Calculated properties

compound	space group	system	theory	result	observed
hexagonal La2O3	#164	+2% uniaxial strain along [1-100]	PBE	lattice constant a 3.987 Å; lattice constant c 6.171 Å; density 6.478 g/cm³; mean distance to the nearest neighbour 2.441 Å; shortest distance from O to its first shell of neighbours 2.376 Å; longest distance from O to its first shell of neighbours 2.841 Å	unstrained La2O3 (D5_2 type, P-3m1): a = 3.94, c = 6.14 Å; unstrained La2O3 (P-3m1): density 6500 kg/m³, or 6.5 g/cm³
LiNaNb2O6	#146	+0.8% biaxial strain in the (0001) plane	PBE	lattice constant a 5.365 Å; lattice constant c 15.05 Å; density 4.140 g/cm³; mean distance to the nearest neighbour 1.979 Å; shortest distance from Li to its first shell of neighbours 2.251 Å; longest distance from Li to its first shell of neighbours 2.341 Å	-
Co3Cu	#164	+0.75% biaxial strain in the (11-20) plane	PBEsol	lattice constant a 2.474 Å; lattice constant c 16.23 Å; density 9.341 g/cm³; mean distance to the nearest neighbour 2.426 Å; shortest distance from Co to its first shell of neighbours 2.413 Å; longest distance from Co to its first shell of neighbours 2.544 Å	-
AlB3N4	P3m1	-	PBE	lattice constant a 2.706 Å; lattice constant c 8.976 Å; density 3.368 g/cm³; mean distance to the nearest neighbour 1.590 Å; shortest distance from N to its first shell of neighbours 1.527 Å; longest distance from N to its first shell of neighbours 1.653 Å	-
Hf3O16Ti2Zr3	#5	-1% biaxial strain in the (010) plane	PBE	lattice constant a 11.39 Å; lattice constant b 5.108 Å; lattice constant c 10.01 Å; density 7.252 g/cm³; mean distance to the nearest neighbour 1.981 Å; shortest distance from Ti to its first shell of neighbours 1.836 Å	-
Sr4PdPb	Pmn21	-1.2% uniaxial strain along [010]	PBE	lattice constant a 5.365 Å; lattice constant b 8.224 Å; lattice constant c 10.09 Å; density 4.955 g/cm³; mean distance to the nearest neighbour 3.240 Å; shortest distance from Pb to its first shell of neighbours 3.406 Å	-
pyrophanite (MnTiO3)	R-3	-1.5% biaxial strain in the (0001) plane	r2SCAN	lattice constant a 5.046 Å; lattice constant c 14.42 Å; density 4.726 g/cm³; mean distance to the nearest neighbour 1.916 Å; shortest distance from O to its first shell of neighbours 1.876 Å; longest distance from O to its first shell of neighbours 2.229 Å	unstrained MnTiO3 (R-3): density 4.54 g/cm³ (298 K); unstrained MnTiO3 (ilmenite, R-3): a = 5.137 Å (298 K)
AsMgO6V	#8	-0.75% uniaxial strain along [001]	r2SCAN	lattice constant a 9.558 Å; lattice constant b 3.604 Å; lattice constant c 6.529 Å; density 3.737 g/cm³; mean distance to the nearest neighbour 1.731 Å; shortest distance from As to its first shell of neighbours 1.650 Å	-
GeSSe3Sn	#156	-	PBE+D3(BJ)	lattice constant a 3.680 Å; lattice constant c 11.81 Å; density 5.517 g/cm³; mean distance to the nearest neighbour 2.613 Å	-
Ge2Sc2Te5	#164	+1.5% biaxial strain in the (0001) plane	rev-vdW-DF2	lattice constant a 4.231 Å; lattice constant c 16.88 Å; density 5.541 g/cm³; mean distance to the nearest neighbour 2.930 Å; shortest distance from Te to its first shell of neighbours 2.854 Å; longest distance from Te to its first shell of neighbours 3.081 Å	-
HfSi2Ti	#25	-	PBEsol	lattice constant a 3.680 Å; lattice constant b 14.60 Å; lattice constant c 4.797 Å; density 7.282 g/cm³; mean distance to the nearest neighbour 2.570 Å	-
MoN2W	#156	-1.6% biaxial strain in the (0001) plane	PBE	lattice constant a 2.812 Å; lattice constant c 11.61 Å; density 12.85 g/cm³; mean distance to the nearest neighbour 2.152 Å; shortest distance from N to its first shell of neighbours 2.126 Å; longest distance from N to its first shell of neighbours 2.243 Å	-